First-principles data

compound, case, method, remark, Q_Bader of Br (ground state) [e], "net Bader charge of the core-ionized bromine atom, core-hole charge included [e]", Bader electrons gained by the adsorbate upon core-hole creation (overestimates the charge transfer)
"HfO2(-111) (monoclinic, hydroxylated, 2.3 terminal OH nm⁻² + 2.3 bridging OH nm⁻²)", "Br atom (in Br3Hf; bonded to Hf, and to Hf of the surface; Br-Hf 2.66 Å, Br-surface Hf 2.87 Å) of the adsorbed product of the step O-H* + HfBr4 → O-HfBr3* + HBr, surface concentration Γ = 0.76 nm⁻²", r2SCAN on r2SCAN+rVV10 geometries, the product may have lower forms, -0.63, 0.07, 0.23